First-principles data

rupture of the Si–N bond of Si(NH₂)F₂-N(SiH₃)₂ (a molecular model of silicon nitride) by the HF₂⁻ anion together with the NH₄⁺ cation in water, explicit solvation by 3 extra waters, 1 molar etchant in preassociated form, associative channel by ωB97M-V/SMD//B3LYP-D4 (remark: this method missed its lab check) => ΔE(IM3, adduct) relative to separated reactants -157.6 kJ/mol, electronic energy of TS4 (H transfer) relative to the separated reactants -111.2 kJ/mol, E(adduct INT4) − E(separated reactants) -125.8 kJ/mol, ΔEel(TS5, Si–N cleavage) vs. separated reactants -96.2 kJ/mol, electronic energy change from the isolated reactants to the product complex -182.0 kJ/mol
wurtzite AlN (P63mc), As on N's site, net spin 2 μB at charge +2 and 1 μB at charge +1 by DD-r2SCAN (remark: the spin is unsure; such barriers missed their lab check, and real ones can be far lower) => Marcus barrier for hole capture in charge state +1 0.04 eV
isolated slab with 6 metal-atom layers built from bulk ferroelectric Pca21 HfO₂ in the (100) orientation, clean 1×2 slab, polar direction c, 1 V_O and 1 substitutional Ba on Hf sites per 51 Å² cell, dopants in cation layer 1 (surface) by LDA on r2SCAN+rVV10 geometries (remark: the same calculation in r2SCAN+rVV10 missed its lab check; the doped film is only metastable) => Ba segregation energy, middle-of-film reference, negative if energetically favored -2.985 eV per Ba
gas-phase ion-pair formation e⁻ + AsMe2(OSiMe3) → AsMe2⁺ + OSiMe3⁻ + e⁻ by r2SCAN-D4//ωB97X-D3(BJ) (remark: not checked against measurements) => thermodynamic energy threshold E_thr at 0 K 8.72 eV
amorphous In2O3, O atom (neighbours In at 2.00 Å (which has 4 O), In at 2.13 Å (6 O), In at 2.14 Å (6 O); 2.74 Å from the defect) at an O vacancy (charge +2; the missing O was bonded to 4 In; nearest metals In at 2.3 Å, In at 2.5 Å, In at 2.5 Å, In at 2.7 Å and In at 3.7 Å), 1 eV broadening, energy scale calibrated to ZnO's measured peak by LAK with a full core hole on r2SCAN geometries (remark: such values missed their lab check; a learned potential made the glass) => oxygen K-edge photoabsorption onset (defined by σ reaching 0.25 Mb) 530.68 eV, spectral centroid Ec of the oxygen K-edge absorption in the range 528 to 548 eV 538.41 eV, energy position of peak 1 of 5 in the O K-edge X-ray absorption near-edge structure 532.3 eV, energy of the 2nd of 5 peaks in the O K-edge XANES 537.2 eV, O K-edge absorption peak energy (3rd of 5 peaks) 539.4 eV, oxygen K-edge absorption peak energy (4th of 5 peaks) 544.2 eV
β-Ga2O3 (C2/m), Be on Ga's site next to Mg on Ga's site, charge -1, spin 1/2, on the Ga site with 4 O at a mean 1.84 Å and the Ga site with 6 O at a mean 2.00 Å, about C1 symmetry, nucleus: Mg with 6 O at 2.00 to 2.17 Å, part of the defect, 2.17 Å from the atom with the most spin by DD-PBE0 on HSE06 geometries (remark: the isotropic part lacks core polarization) => ²⁵Mg isotropic hyperfine coupling constant 1.65 MHz, b(²⁵Mg) = (A∥ − a)/2 -0.24 MHz
dissociation of adsorbed SiCl₃OH into adsorbed SiCl₂OH and Cl on the O-covered, Si-terminated Mo₃Si(110) surface (11.8 O nm⁻²), supercell area of 1.35 nm² by r2SCAN+rVV10//rev-vdW-DF2 (remark: not checked against measurements; the surface itself rearranges; it may split as it lands; the layer rearranges into a lower form than its reference; the layer has a lower arrangement that the search missed) => reaction energy for separately adsorbed reactants and products -0.01 eV
hexagonal La2O3 (P-3m1), Mn on La's site, charge +2, spin 1, about C3v symmetry, nucleus: Mn with 4 O at 1.68 to 1.73 Å, part of the defect and with the most spin by PBEsol on HSE06 geometries => spin density integrated over the atom's Voronoi cell 1.602 electrons
amorphous Al₂O₃ with a surface OH density of 7.2 nm⁻², C atom (bonded to 2 H and 2 C; one of 4 alike) of intact adsorbed HexSH, θ = 0.45 nm⁻² by r2SCAN on r2SCAN+rVV10 geometries (remark: one small patch, and a learned potential made the glass; the surface is metastable, as it has a lower form) => ground-state partial charge on C from Bader analysis 0.01 e, final-state partial charge on C from Bader analysis, including the charge of the core hole -1.09 e, Bader electrons gained by the adsorbate upon core-hole creation (overestimates the charge transfer) 0.07, spread of initial-state C 1s binding-energy shifts over like sites (maximum minus minimum) 0.59 eV
GaP, substitutional Mn impurity at the Ga site, charge state 0, S = 2, approximately C_3v symmetry by PBEsol on HSE06 geometries => total spin-up minus spin-down population of the Ga atoms 0.17 electrons, total spin-up minus spin-down population of the Mn atoms 3.95 electrons, total spin-up minus spin-down population of the P atoms -0.13 electrons
GaN, pair made of Be at an interstitial site and a substitutional B impurity at the Ga site, lowest formation energy configuration for each q by HSE06 (remark: not checked against measurements) => ΔE^f (q = +2, EF = Ev, hydrostatic, ΔV/V0 = -1.5%) -38 meV, ΔE^f (q = +2, EF = Ev, hydrostatic, ΔV/V0 = +1.5%) 32 meV, E_form(ε_biax = -2%) − E_form(ε_biax = 0), (001) plane, q = +2, EF = EV 105 meV, E_form(ε_biax = +2%) − E_form(ε_biax = 0), (001) plane, q = +2, EF = EV 141 meV, strain-induced shift in formation energy for the lowest-energy defect orientation, uniaxial stress along [100], -1% strain, q = +2, EF = E_VBM 38 meV, strain-induced shift in formation energy for the lowest-energy defect orientation, uniaxial stress along [100], +1% strain, q = +2, EF = E_VBM 22 meV
amorphous Ga-Zn oxide (Ga:Zn = 1:1), O atom (bonded to 1 Ga and 3 Zn; 1.93 Å from the defect) at an O vacancy (charge +2; the missing O was bonded to 1 Ga and 2 Zn; nearest metals Zn at 1.9 Å, Ga at 2.4 Å, Zn at 2.4 Å, Ga at 2.7 Å and Zn at 2.8 Å) by HSE06 on r2SCAN geometries (remark: such values missed their lab check; a learned potential made the glass) => electric quadrupole coupling constant C_Q of the O-17 nucleus 2.39 MHz
reaction Ir(EtCp)(cod)* + H* → Ir(cod)* + EtCpH* on Ir(211), EtCpH: 1-ethylcyclopentadiene, cod: 1,5-cyclooctadiene by RPBE//rev-vdW-DF2 (remark: this method puts whole depositions too far uphill; an adsorbate's ring lies on the surface, and has nearly left its metal) => reaction energy for separately adsorbed reactants and products -2.36 eV
a-InGaZnO (In:Ga:Zn = 2:3:1), O atom (bonded to 1 In and 2 Ga; to 3 Ga without the defect; 2.80 Å from the defect) at an O vacancy (charge +2; the missing O was bonded to 1 In and 2 Ga; nearest metals Ga at 2.0 Å, In at 2.0 Å, Ga at 3.0 Å, Ga at 3.1 Å and Ga at 3.5 Å) by r2SCAN (remark: not checked against measurements; a learned potential made the glass; without the cell's charged background, about 0.2 eV higher per unit of positive charge; with the core hole its sign may differ) => ΔEB(O 1s, initial state) with respect to the pristine-film O average 0.73 eV, initial-state chemical shift of the O 1s XPS binding energy from the same atom's defect-free value 0.19 eV
amorphous InGaZnO₄ with a surface OH density of 6.9 nm⁻², surface Ga atom (bonded to 3 O, and to O of the adsorbate; 0.9 Å below the adsorbate-free surface's top heavy atom) beside the adsorbed product of the step O-H* + O-AlMe(OiPr)* → (O)2Al(OiPr)* + CH4 (earlier: AlMe2(OiPr) monomer binds at O-H and loses Me as CH4), θ = 0.86 nm⁻² by PBEsol ΔSCF on r2SCAN+rVV10 geometries (remark: its lab check passed, but had no case like this; one small patch, and a learned potential made the glass; the surface is metastable, as it has a lower form; its calibration, in a metal, may not carry over; the product may have lower forms) => Ga 2p3/2 core-level binding energy (CLBE, from the surface's pre-adsorption vacuum level, aligned to one measured peak) 1122.52 eV
gaseous BMe2(NEt2), name: (diethylamino)dimethylborane by binary-encounter-Bethe (BEB) theory on G0W0 levels//ωB97X-D3(BJ) (remark: not checked against measurements) => total electron impact ionisation cross-section at 70 eV 22.7 Å², total electron impact ionisation cross-section at 100 eV 22.0 Å², total electron impact ionisation cross-section at 200 eV 17.3 Å², total electron impact ionisation cross-section at 500 eV 10.0 Å², total electron impact ionisation cross-section at 1000 eV 6.06 Å²
aqueous Si-O scission with the HF/H₃O⁺ pair as the etchant (Si(OH)₃-OSi(OH)₂F cluster for SiO₂), explicit solvation by 3 extra waters, 1 molar etchant in preassociated form, associative channel by LC-ωPBE-D3(BJ)/SMD//B3LYP-D4 (remark: this method missed its lab check; a lower path may exist) => Δ‡G at 25 °C (greatest increase from the reactants or any preceding local minimum) 65.4 kJ/mol, log10(k_Eyring/s⁻¹) per bond at 25 °C with 1 mol/L pre-associated etchant 1.3
Mg/Mo co-substituted GaN in the layered hexagonal phase, kept flat, with cation-site fractions of 6.25% and 2.08%, respectively, zero external stress, random alloy modelled by one Ga₄₄Mg₃MoN₄₈ SQS by HSE06 on r2SCAN+rVV10 geometries (remark: this method missed its lab check) => calculated band-gap energy (counting any defect levels) 1.90 eV
cleavage of NH₃* into NH₂* and H* on CsCl-structured RuSi(110) with Ru/Si termination and 6.2 preadsorbed N per nm², supercell area of 0.97 nm² by harmonic transition-state theory on optB88-vdW//rev-vdW-DF2 (remark: the same calculation in rev-vdW-DF2 missed its lab check on clean surfaces' barriers; the surface itself rearranges; an adsorbed state may be short-lived) => log10 of the reverse rate coefficient in s⁻¹ per surface site at 300 °C, for unit coverages of the reacting species 6.8
wurtzite-phase Al₀.₆₇Sc₀.₃₃N(0001) layer between two molybdenum (110) contacts held at the same potential, 8 cation planes thick, ordered alloy with zigzag chains of the rarer cation, bcc Mo strained to fit the film, single domain, with Ti in place of the metal of the electrode's first plane at its top interface by RPBE on r2SCAN+rVV10 geometries (remark: not checked against measurements; an interface reacted) => change in mean electron barrier of both interfaces on polarization reversal (Pup − P_down) -0.04 eV
h-BN (P63/mmc), N on B's site next to O on N's site, at the measured lattice, charge +1, Cs symmetry, atom: the defect's N, with 2 N as neighbours by r2SCAN => on-site IFC along the stiffest principal axis (rest of the lattice fixed) 49.2 eV/Å², middle eigenvalue of the on-site force-constant matrix with all other atoms held fixed 41.6 eV/Å², on-site IFC (softest axis, other atoms fixed) 14.3 eV/Å²
rutile GeO₂, substitutional Ru impurity at the Ge site, charge +1, spin 3/2, about D2h symmetry by DD-PBE0 on HSE06 geometries => total spin-up minus spin-down population of the Ge atoms 0.04 electrons, total spin-up minus spin-down population of the O atoms 0.86 electrons, total spin-up minus spin-down population of the Ru atoms 2.10 electrons
protonolysis reaction ScBr₂I(g) + HI(g) → ScBrI₂(g) + HBr(g) by r2SCAN-D4//ωB97X-D3(BJ) (remark: the same calculation in ωB97M-V missed its lab check on transition metals' reaction enthalpies) => H(products) − H(reactants) at 298 K 11.9 kJ/mol
4H-CSi, pair made of a substitutional S impurity at the C site and a substitutional N impurity at the C site, 4H polytype, charge 0, spin 1/2, on the hexagonal site of C and the quasi-cubic site of C, about Cs symmetry, nucleus: Si with 4 C at 1.88 to 1.90 Å, 2.75 Å from the atom with the most spin, mean of 2 alike by HSE06 (remark: probably depends on the cell's size; the isotropic part lacks core polarization) => isotropic part of the ²⁹Si hyperfine tensor -10.4 MHz, anisotropic part b of the silicon-29 hyperfine interaction (where A∥ = a + 2b) -1.96 MHz